| Formula | Symmetry | Case | Functional | Distance from the Pt atom to its nearest neighbour, As (charge +1) [Å] | Displacement of the Pt atom from the lattice site (charge +1) [Å] | Distance from the Pt atom to its nearest neighbour, As (charge 0) [Å] | Displacement of the Pt atom from the lattice site (charge 0) [Å] | Distance from the Pt atom to its nearest neighbour, As (charge -1) [Å] | Displacement of the Pt atom from the lattice site (charge -1) [Å] |
|---|---|---|---|---|---|---|---|---|---|
| luzonite Ga3AlAs4 | P-43m | Pt on Al's site, an ordered alloy | HSE06 | 2.40 | 0.23 | 2.40 | 0.21 | 2.42 | 0.00 |